DFT results

An O atom (neighbours Zn at 1.95 Å (which has 4 O), Zn at 2.01 Å (4 O), In at 2.04 Å (4 O), Zn at 2.34 Å (5 O); 3.06 Å from the defect) at an O vacancy (charge 0; the missing O was bonded to 3 In and 1 Zn; nearest metals Zn at 1.7 Å, In at 2.1 Å, In at 2.1 Å, In at 2.6 Å and In at 3.5 Å) in In-Ga-Zn oxide (amorphous, 2:1:1 metal atomic ratio) was studied in r2SCAN with half a core hole (remark: such values missed their lab check; a learned potential made the glass), where its E_onset(with defect) − E_onset(without defect) for the same atom's O K-edge absorption equals -0.13 eV and its centre-of-gravity shift of the O K-edge absorption spectrum with respect to the same atom in the defect-free cell equals 0.02 eV.

An O atom (of a hydroxyl; neighbours Zn at 2.08 Å (which has 4 O), Ga at 2.13 Å (5 O), In at 2.18 Å (5 O); H at 0.974 Å; 0.97 Å from the defect) at interstitial H (charge +1; as a hydroxyl; nearest metals Zn at 2.5 Å, Ga at 2.5 Å, In at 2.6 Å, In at 3.4 Å and In at 3.4 Å) in amorphous InGaZnO₄ was studied in LAK with a full core hole on r2SCAN geometries (remark: such values missed their lab check; a learned potential made the glass), where its E_onset(with defect) − E_onset(without defect) for the same atom's O K-edge absorption equals 2.24 eV and its centre-of-gravity shift of the O K-edge absorption spectrum with respect to the same atom in the defect-free cell equals 0.37 eV.